First-principles data

formula, system, method, remark, result
amorphous indium gallium oxide with an atomic In:Ga ratio of 2:1, "In atom (bonded to 6 O; 3.61 Å from the defect) at interstitial H (charge -1; as H on metal; nearest metals Ga at 1.6 Å, In at 2.1 Å, Ga at 3.0 Å, Ga at 3.1 Å and Ga at 3.4 Å)", r2SCAN, "such values missed their lab check, which had only other elements; a learned potential made the glass; usually not the lowest form at this charge", nuclear quadrupole interaction constant C_Q(¹¹⁵In) -180 MHz; quadrupolar asymmetry 0.57
amorphous indium gallium oxide with an atomic In:Ga ratio of 3:1, "In atom (bonded to 6 O; to 5 O without the defect; 3.68 Å from the defect) at interstitial H (charge -1; as H on metal; nearest metals In at 1.9 Å, In at 1.9 Å, In at 2.4 Å, In at 3.1 Å and In at 3.2 Å)", HSE06 on r²SCAN geometries, "such values missed their lab check, which had only other elements; a learned potential made the glass; usually not the lowest form at this charge", nuclear quadrupole interaction constant C_Q(¹¹⁵In) 137 MHz